First-principles data

1. ordered W0.25Mo0.75Ru3 (Pmm2), uniaxially strained by -3% along [001]: PBEsol electronic DOS in a window of about ±0.4 eV centered on the Fermi energy 0.933 states/eV per atom, uniaxial normal stress (compression negative) -14.32 GPa
2. CoNi3Si8 (Pmmm): WC (remark: doubtful: the k-mesh, or the interpolation on it, may be too coarse) electronic DOS in a window of about ±0.4 eV centered on the Fermi energy 0.191 states/eV per atom
3. In4AuNi7 (P-6m2), pressure: 8 GPa: PW91 electronic DOS in a window of about ±0.4 eV centered on the Fermi energy 0.622 states/eV per atom
4. Al2Nb3Ti3C4 (P3m1), biaxial ε∥ = +0.5%, (0001) plane: LDA electronic DOS in a window of about ±0.4 eV centered on the Fermi energy 0.326 states/eV per atom
5. TiW2HfO8 (Cmm2), biaxial ε∥ = +1.5%, (001) plane: revPBE electronic DOS in a window of about ±0.4 eV centered on the Fermi energy 0.421 states/eV per atom, elastic strain energy 4.973 meV per atom, mean in-plane stress (negative in compression) 4.914 GPa
6. Sr3P2As4Cl4 (P3m1): LDA (remark: doubtful) electronic DOS in a window of about ±0.4 eV centered on the Fermi energy 0.430 states/eV per atom
7. ordered Hf0.5Zr0.5N (P3m1), pressure: 12 GPa: WC electronic DOS in a window of about ±0.4 eV centered on the Fermi energy 0.245 states/eV per atom
8. Mo3TaS8 (P-6m2), +3% (0001) biaxial strain, out-of-plane dimension fixed: r²SCAN electronic DOS in a window of about ±0.4 eV centered on the Fermi energy 0.172 states/eV per atom